| Formula | Space group | Functional | B0 [GPa] |
|---|---|---|---|
| tetragonal Nb5Mo4Mn | P4/mmm | r2SCAN meta-GGA | 191 |
| ThCr2Si2-type LaCo2Si2 | I4/mmm | r2SCAN meta-GGA | 109 |
| tetragonal CaMnC | P4/nmm | r2SCAN+rVV10 | 72 |
| tetragonal La6InSn | P4/mmm | r2SCAN meta-GGA | 39 |